With CCSD(T)//ωB97X-D3(BJ), we obtain for the gas-phase ion-pair formation e⁻ + SiBr(OMe) → Si(OMe)⁺ + Br⁻ + e⁻ (remark: not checked against measurements) a thermodynamic threshold energy at 0 K of 6.85 eV. Calculations on the gas-phase ion-pair formation e⁻ + SiMeF2 → SiMeF⁺ + F⁻ + e⁻ with B2GP-PLYP-D3(BJ)//ωB97X-D3(BJ) (remark: not checked against measurements) yield a thermodynamic threshold energy at 0 K of 10.55 eV. With ωB97M-V//ωB97X-D3(BJ), we obtain for the gas-phase dissociative ionization e⁻ + BH(OEt) → B(OEt)⁺ + H + 2 e⁻ (remark: not checked against measurements) a thermodynamic threshold energy at 0 K of 11.07 eV. With PBE0-D3(BJ)//ωB97X-D3(BJ), we obtain for the gas-phase dissociative ionization e⁻ + Nb(NtBu)F3 → Nb(NtBu)F2 + F⁺ + 2 e⁻ (remark: not checked against measurements) a thermodynamic threshold energy at 0 K of 23.50 eV. With r2SCAN-D4//ωB97X-D3(BJ), we obtain for the gas-phase dissociative electron attachment e⁻ + GaCl2(StBu) → GaCl(StBu) + Cl⁻ (remark: not checked against measurements) a thermodynamic threshold energy at 0 K of 0.59 eV. Calculations on the gas-phase ion-pair formation e⁻ + Pt(PF3)2 → Pt(PF3)⁺ + PF3⁻ + e⁻ with B2GP-PLYP-D3(BJ)//ωB97X-D3(BJ) (remark: not checked against measurements) yield a thermodynamic threshold energy at 0 K of 11.17 eV. With PBE0-D3(BJ)//ωB97X-D3(BJ), we obtain for the gas-phase dissociative ionization e⁻ + Mo(PhEt)(CO) → Mo(PhEt)⁺ + CO + 2 e⁻ (PhEt: ethylbenzene) (remark: not checked against measurements) a thermodynamic threshold energy at 0 K of 7.89 eV. Calculations on the gas-phase dissociative ionization e⁻ + Nb(NtBu)(NEt2) → Nb(NEt2)⁺ (rearranged) + NtBu + 2 e⁻ with ωB97M-V//ωB97X-D3(BJ) (remark: not checked against measurements; a ground state's spin is unsure) yield a thermodynamic threshold energy at 0 K of 10.62 eV. With r2SCAN-D4//ωB97X-D3(BJ), we obtain for the gas-phase dissociative electron attachment e⁻ + GaH3(NMe3) → GaH2(NMe3) + H⁻ (remark: not checked against measurements) a thermodynamic threshold energy at 0 K of 2.77 eV. With B2GP-PLYP-D3(BJ)//ωB97X-D3(BJ), we obtain for the gas-phase dissociative electron attachment e⁻ + AsMe2(NHMe) → AsMe(NHMe)⁻ + CH3 (remark: not checked against measurements) a thermodynamic threshold energy at 0 K of 1.97 eV. Calculations on the gas-phase ion-pair formation e⁻ + Cu(vtms) → Cu⁻ + SiMe3(vinyl)⁺ + e⁻ (vtms: vinyltrimethylsilane) with B2GP-PLYP-D3(BJ)//ωB97X-D3(BJ) (remark: not checked against measurements) yield a thermodynamic threshold energy at 0 K of 8.49 eV. With B2GP-PLYP-D3(BJ)//ωB97X-D3(BJ), we obtain for the gas-phase dissociative electron attachment e⁻ + TaMe5 → TaMe4 + CH3⁻ (remark: not checked against measurements; a structure keeps a stray imaginary mode) a thermodynamic threshold energy at 0 K of 2.45 eV. Calculations on the gas-phase dissociative electron attachment e⁻ + GeMeEt → GeMe⁻ + C2H5 with B2GP-PLYP-D3(BJ)//ωB97X-D3(BJ) (remark: not checked against measurements) yield a thermodynamic threshold energy at 0 K of 1.80 eV. Calculations on the formation of the Mo(CO)3⁺/H⁻ ion pair in electron collisions with free MoH(CO)3 molecules with PBE0-D3(BJ)//ωB97X-D3(BJ) (remark: not checked against measurements) yield a thermodynamic threshold energy at 0 K of 9.15 eV. Calculations on the gas-phase dissociative electron attachment e⁻ + isoprene → CH3C(CH2)CCH2⁻ + H (parent molecule: 2-methyl-1,3-butadiene) with ωB97M-V//ωB97X-D3(BJ) (remark: not checked against measurements) yield a thermodynamic threshold energy at 0 K of 3.46 eV. With B2GP-PLYP-D3(BJ)//ωB97X-D3(BJ), we obtain for the formation of the ReF4⁺/F⁻ ion pair in electron collisions with free ReF5 molecules (remark: not checked against measurements) a thermodynamic threshold energy at 0 K of 10.45 eV.